We ran DFT-PBEsol on the (100) surface of Ca2Rh2Sb (space group C2/c) (4.8 Å film) and found that its avg. NN distance r_NN is 2.647 Å, its film thickness (nucleus to nucleus) is 2.843 Å and its closest atom–atom distance is 2.550 Å.

We ran DFT-PBEsol on the (001) surface of GdInO3 (space group Pnma) (8.3 Å film) and found that its avg. NN distance r_NN is 2.147 Å, its film thickness (nucleus to nucleus) is 7.190 Å and its closest atom–atom distance is 2.085 Å.

We ran DFT-r2SCAN on the (110) face of tetragonal ordered YGa0.2Al0.8 (space group P4/mmm) (7.5 Å thick) and found that its avg. NN distance r_NN is 3.096 Å, its film thickness (nucleus to nucleus) is 5.483 Å and its closest atom–atom distance is 3.049 Å.

We ran DFT-PBEsol on a thin film exposing the (110) face of IrMnTi4 (thickness ~8 Å, Co replacing the outermost Ir atoms) and found that its avg. NN distance r_NN is 2.445 Å, its geometric thickness (center to center of the outermost atoms) is 6.406 Å and its minimum distance d_min from a substitution site to any atom in the rest of the slab is 2.415 Å.

We ran DFT-r2SCAN on the (11-20) face of trigonal Ca2CuNi3Si2 (space group P3m1) (6.0 Å thick) and found that its avg. NN distance r_NN is 2.414 Å, its film thickness (nucleus to nucleus) is 4.418 Å and its closest atom–atom distance is 2.232 Å.

When the (100) face of tetragonal B3N2P (space group I-4m2) (4.2 Å thick) is calculated with DFT-r2SCAN, the avg. NN distance r_NN is 1.595 Å, the film thickness (nucleus to nucleus) is 3.568 Å and the closest atom–atom distance is 1.484 Å.

We ran DFT-r2SCAN on the (10-10) face of trigonal CsMo2O8V (space group P-3m1) (14.7 Å thick) and found that its avg. NN distance r_NN is 1.851 Å, its film thickness (nucleus to nucleus) is 12.87 Å and its closest atom–atom distance is 1.591 Å.

We ran DFT-PBEsol on a thin film exposing the (110) face of CuHfTi (thickness ~11 Å, Au replacing the outermost Cu atoms) and found that its avg. NN distance r_NN is 2.696 Å, its geometric thickness (center to center of the outermost atoms) is 8.704 Å and its minimum distance d_min from a substitution site to any atom in the rest of the slab is 2.664 Å.

When the (100) surface of V5GaAl2 (space group I4/mmm) (5.5 Å film) is calculated with DFT-r2SCAN, the avg. NN distance r_NN is 2.554 Å, the film thickness (nucleus to nucleus) is 3.909 Å and the closest atom–atom distance is 2.468 Å.

When the (010) face of orthorhombic B2Ni5Zr (space group Immm) (15.2 Å thick) is calculated with DFT-r2SCAN, the avg. NN distance r_NN is 2.100 Å, the film thickness (nucleus to nucleus) is 14.33 Å and the closest atom–atom distance is 2.012 Å.

When the (110) face of orthorhombic La2OSe2 (space group Cmc2_1) (16.1 Å thick) is calculated with DFT-PBEsol, the avg. NN distance r_NN is 2.549 Å, the film thickness (nucleus to nucleus) is 16.08 Å and the closest atom–atom distance is 2.144 Å.

We ran DFT-r2SCAN on the (110) surface of Ni3InAl2 (space group P4/mmm) (6.2 Å film) and found that its avg. NN distance r_NN is 2.460 Å, its film thickness (nucleus to nucleus) is 4.681 Å and its closest atom–atom distance is 2.347 Å.